Calculated properties

one-shot HSE06 on r²SCAN+rVV10 orbitals and geometries predicts that free-standing TiO2(001) (α-PbO2-type parent phase, Pbcn, No. 60, thickness of 5 cation layers) (bare slab, Miller indices for a 4.5 × 5.5 × 4.9 Å cell) (remark: not checked against measurements; one-shot gaps come out too wide in this compound; the k-mesh can miss a band edge) has an electron affinity averaged over both surfaces of 3.45 eV and a theoretical electronic band gap (counting any surface states) of 4.45 eV. r²SCAN+rVV10 gives dicarbonyl(methylcyclopentadienyl)(nitrosyl)molybdenum adsorbed on a full inhibitor layer of acetic acid (bound by AcOH + OH* → C2H3O2* + H2O; 5.4 per nm²) on amorphous Al2O3 with 7.2 OH per nm² (1.11 nm² cell) (remark: one patch of a glass that a learned potential made; the reference layer relaxed to a lower form; the slab has a lower form) a closest O···Al contact, O of the molecule to Al of the surface of 3.07 Å, a height of the precursor's Mo relative to the undisturbed layer's topmost non-H atom of 1.7 Å and a Bader net charge of the adsorbate of -0.02 e.